DFT results

Formula; Space group; Case; Method; Remark; Result
Os3Zr2LiSi3; Amm2; (131)-oriented surface; PET-MAD, on structures that it relaxed and DFT didn't; on the Si side of (131), nearest to Os and Si; "N2 dissociation barrier from the adsorbed state, with energies and relaxed structures from a machine-learned interatomic potential 1.02 eV; E_TS for N2 dissociation (relaxed and evaluated with an ML potential) -0.21 eV; co-adsorption energy of neighbouring N2 fragments from a machine-learning interatomic potential at its own optimised geometries -2.76 eV"
B2 TiOs; Pm-3m; (110) surface; PET-MAD, on structures that it relaxed and DFT didn't; on (110), nearest to Os; "N2 dissociation barrier from the adsorbed state, with energies and relaxed structures from a machine-learned interatomic potential 0.93 eV; E_TS for N2 dissociation (relaxed and evaluated with an ML potential) -0.59 eV"